First-principles data

With r2SCAN, we obtain for Sc2GaAl3 (Pmm2) a wavelength (dip in reflectance) of 540 nm and a reflectance (dip in reflectance) of 49 %.

Calculations on C34H28N6O2 (P-1) with r2SCAN+rVV10 shifted to the HSE06 gap yield a refractive index at long wavelengths of 1.84, an electronic permittivity of 3.40, a refractive index at 589 nm of 1.91, a birefringence at long wavelengths of 0.440, a birefringence at 589 nm of 0.513 and a Abbe number of 16.

With r2SCAN, we obtain for Co4CrMn3 (I4/mmm) a mean Bader basin volume (Cr) of 10.6 Å³, a mean Bader basin volume (Mn) of 11.0 Å³ and a mean Bader basin volume (Co) of 12.9 Å³.

Calculations on TaAg2Au8 (Immm) with r2SCAN yield a nearest neighbours (Au–Au) of 2.77 Å, a nearest neighbours (Ag–Au) of 2.82 Å and a nearest neighbours (Ta–Au) of 2.85 Å.

Calculations on LaPt2Sc (Amm2) with r2SCAN yield an electrons per atom (filled shells, La 5d) of 2.3, a band centre from the Fermi level (filled shells, La 5d) of -3.04 eV, an electrons per atom (filled shells, La 4f) of 0.2, a band centre from the Fermi level (filled shells, La 4f) of -2.52 eV, an electrons per atom (filled shells, Sc 3d) of 1.6 and a band centre from the Fermi level (filled shells, Sc 3d) of -2.24 eV.

Calculations on Mg3Si2 (P43212) with r2SCAN yield a reflectance (450 nm) of 65 %, a reflectance (550 nm) of 64 %, a reflectance (633 nm) of 61 % and a reflectance (650 nm) of 61 %.

Calculations on H6LiRhSr (F-43m) with r2SCAN yield an electron density of states mass of 1.1 m_e, an effective density of conduction states at 300 K of 2.9e+19 per cm³, a distance to the next conduction band of 3.09 eV, a hole mass of 27 m_e and a distance to the next valence band of 0.00 eV.

Experimentally, As3Rh (Im-3) has a bulk modulus of 130 GPa (skutterudite). Calculations on As3Rh (Im-3) with r2SCAN yield a bulk modulus of 128 GPa.

Calculations on 99Ru Mössbauer spectroscopy of Rh2RuZn (P4/mmm) with r2SCAN yield an isomer shift against Ru metal (Ru) of -0.03 mm/s, a quadrupole coupling (Ru) of -0.29 mm/s, a field gradient Vzz (Ru) of -3.77 ×10²¹ V/m² and a field gradient's asymmetry (Ru) of 0.00.

Calculations on Pd5Pt3 (I-4m2) with r2SCAN yield a sizes of spin moments (with spin-orbit coupling, Pd) of 0.18 μB, a sizes of spin moments (with spin-orbit coupling, Pt) of 0.18 μB and a net spin moment (with spin-orbit coupling) of 1.37 μB per formula unit.

Calculations on Br8In2Pb3 (C2/m) with r2SCAN shifted to the HSE06 gap + spin-orbit coupling yield a refractive index at 589 nm (along b) of 2.36, a refractive index at 589 nm (at 33° from a) of 2.39 and a refractive index at 589 nm (at 51° from c) of 2.53.

Calculations on Ag2O4Sr (I41/a) with r2SCAN yield a shear modulus of 41.6 GPa, a Young's modulus of 110 GPa, a Poisson ratio of 0.32, a density of 6.34 g/cm³, a hydrostatic bulk modulus of 98.6 GPa and a universal anisotropy index of 1.2.

With r2SCAN, we obtain for CrMo2V (Fm-3m) an interband ε2 (3 eV) of 25 and an interband ε2 (5 eV) of 15.

Calculations on Al4PtRhY2 (Amm2) with r2SCAN yield a width of hyperbolic range of 0.00 eV and a mean interband ε2 from 800 to 2500 nm of 26.

Calculations on Na4O6SbSc (C2) with r2SCAN yield a bulk modulus of 92 GPa.

Calculations on Cr5Rh6Sb (C2/m) with r2SCAN yield a sizes of spin moments (with spin-orbit coupling, Cr) of 2.94 μB.

With r2SCAN, we obtain for Ba2IrPt3Sn4 (P-4m2) a plasma frequency of 4.05 eV, a rms Fermi velocity of 5.30 ×10⁵ m/s, a resistivity times mean free path of 16.6 ×10⁻¹⁶ Ω m², a lowest plasma frequency of 2.38 eV, a highest plasma frequency of 4.67 eV and a resistivity times mean free path along best axis of 12.2 ×10⁻¹⁶ Ω m².

With r2SCAN+rVV10 shifted to the HSE06 gap, we obtain for InGaAl2Br8 (P-3m1) a refractive index at 589 nm (across c) of 1.86 and a refractive index at 589 nm (along c) of 1.94.

Calculations on C5Zr6 (C2/c) with r2SCAN yield an interband ε2 (0.5 eV) of 33, an interband ε2 (0.75 eV) of 26, an interband ε2 (1 eV) of 22, an interband ε2 (1.25 eV) of 15, an interband ε2 (1.5 eV) of 13 and an interband ε2 (2 eV) of 14.

Calculations on IrNTi2 (R-3m) with r2SCAN yield a volume of 12.3 Å³/atom.

With r2SCAN, we obtain for CoTeSe2 (C2/m) a permittivity at 633 nm (ε1) of 4.0 and a permittivity at 633 nm (ε2) of 18.

Calculations on PuSSe (P21/c) with HSE06 yield a calculated band gap of 0.00 eV.

With r2SCAN, we obtain for Na2CuRhO4 (P2/m) an elastic constant (C46) of 4.9 GPa.

Calculations on AlSiZr2 (P21/m) with r2SCAN yield a states at the Fermi level per eV per atom of its element (Zr 4d) of 0.77, a states at the Fermi level per eV per atom of its element (Al 3p) of 0.12 and a states at the Fermi level per eV per atom of its element (Si 3p) of 0.061.